Calculated properties

HSE06 run on Ca₂MoO₆U (R3, rhombohedral) finished: sizes of the largest moments within atomic spheres (Mo) = 1.70 μB, sizes of the largest moments within atomic spheres (U) = 0.97 μB